Computed values

Task: estimate the r2SCAN result for V_Si + H near the interface of an amorphous SiO2 film on amorphous InGaZnO4 (1.8 Å into the amorphous SiO2 from interface 1) (remark: one site in one model; one charge is only metastable; the passivant doesn't stay bonded at the defect; includes a wider rearrangement of the stack; its depth differs with its charge; the same calculation in HSE06 missed its lab check).
Answer: (+3/+1) charge transition level above the a-InGaZnO4 VBM -0.62 eV

Task: estimate the DD-PBE0 on HSE06 geometries result for a pair made of O-site F and Si-site Zr (F_O–Zr_Si) in α-quartz SiO2 (charge 0, spin 1/2, about C1 symmetry, nucleus: O with 2 Si at 1.62 Å, 3.32 Å from the atom with the most spin) (remark: this charge is never the stable one).
Answer: ¹⁷O A_iso -9.81 MHz, anisotropic part b of the ¹⁷O hyperfine interaction (A∥ = a_iso + 2b) -1.10 MHz, electric quadrupole interaction constant eQV_zz/h of O-17 -5.41 MHz and N↑ − N↓ in the atom's Voronoi cell 0.025 electrons

Task: estimate the r2SCAN result for an O atom (bonded to 1 Ga and 2 Zn; 3.50 Å from the defect) at interstitial H (charge -1; as H on metal; nearest metals Ga at 1.6 Å, Ga at 2.4 Å, Zn at 3.0 Å, Zn at 3.2 Å and Zn at 3.3 Å) in amorphous oxide of Ga and Zn in the atomic ratio 1:2 (remark: not checked against measurements; a learned potential made the glass; usually not the lowest form at this charge; includes a lasting rearrangement of the glass; without the cell's charged background, about 0.2 eV higher per unit of positive charge; with the core hole its sign may differ).
Answer: O 1s BE shift (initial state only) vs. mean O BE of the defect-free film -0.38 eV and O 1s binding energy shift in the initial-state approximation, relative to the same atom without the defect 0.06 eV

Q: What does r²SCAN+rVV10 give for a single N adatom on Pt(100)?
A: The distance to the closest Pt atom at the transition state for the easiest surface hop is 1.85 Å, the perpendicular height at the transition state for the most favourable hop, referenced to the clean surface's highest atom is 1.16 Å, the net Bader charge at the saddle point of the lowest-energy hopping path is -0.57 e and the absolute value of the Hirshfeld-projected spin moment on the adatom, easiest-hop TS is 0.00 Bohr magnetons.

Q: What does r²SCAN + harmonic transition-state theory give for a regular Hf-O bond near the interface of amorphous-Al2O3-supported orthorhombic Hf0.5Zr0.5O2(100) (0.0 Å into the amorphous Al2O3 from interface 1, total charge 0, reaction: among the atoms of Hf-O + H2O, a step that breaks Al-O, Al-O, Al-O and O-H and forms Zr-O, Hf-O, Al-O, Al-O, Al-O and O-H) (remark: one path at one site in one model; a more direct path may be much lower; only H's modes are counted, with one too many at the saddle; no tunnelling; not checked against measurements)?
A: The forward-rate isotope ratio, H over D, at T = 125 °C is 1.1, the forward-rate isotope ratio, H over D, at T = 400 °C is 1.0, the deuterium kinetic isotope effect (kH/kD) for the backward reaction at 125 °C is 1.0 and the deuterium kinetic isotope effect (kH/kD) for the backward reaction at 400 °C is 1.0.

Task: estimate the transition-state theory on r²SCAN+rVV10 result for a lone Pt adatom on stepped Al(111) at the B step (triangular microfacet) (remark: this method missed its lab check on barriers; the adatom is metastable, as it's lower once it enters or rearranges the surface).
Answer: Γ_hop per path for step descent at 25 °C 0.26 s⁻¹, Γ_hop per path for step descent at 100 °C 100 s⁻¹, Γ_hop per path for step descent at 250 °C 95000 s⁻¹ and Γ_hop per path for step descent at 400 °C 4.1e+06 s⁻¹

Task: estimate the r²SCAN on HSE06 geometries result for Ca on Al's site next to Cl on O's site in alpha-Al2O3 (R-3c) (charge +2, spin 1, about C1 symmetry, nucleus: Al with 6 O at 1.78 to 2.24 Å, 2.24 Å from the atom with the most spin).
Answer: ²⁷Al quadrupolar coupling constant -7.59 MHz and N↑ − N↓ in the atom's Voronoi cell -0.005 electrons

Q: What does r2SCAN give for La diffusion via vacancies in MoC (#187) (on Mo's site, paired with a vacancy of Mo) (remark: not checked against measurements; the host rearranges differently round the pair and the lone vacancy)?
A: The impurity–vacancy binding energy (positive if attractive) is 2.81 eV.